PET-MAD-S 1.6 (machine-learned potential) predicts that ZrAuF6 [Fm-3m] has an enthalpy of formation of -2.74 eV/atom. HSE06 gives Ir1 Pd3 Y2 [#166] (12 GPa) a mean density of states in a window of roughly ±0.2 eV centred on E_F of 0.605 states/eV per atom. PBEsol gives FeCoNi2B4 [Pm] (-1.5% uniaxial strain along [100]) a computed bandgap energy of 0.00 eV. PET-OMat-S (machine-learned potential) predicts that Cu1 Ge2 Mn1 Sr1 [#5] (remark: not the ground state) has a bulk modulus B_0 of 57 GPa.